{"formula": "B20 MnSi", "xc": "DFT-LDA", "net spin moment [μB per atom]": 0.5, "experiment": "saturation moment per atom 0.2 μB (below Curie temperature)"}
{"formula": "rutile VO₂", "case": "(100) face, 4.6 Å thick film", "xc": "DFT (PBEsol)", "work function [eV]": 5.4, "experiment": "VO2 (P21/c): work function 4.81 eV"}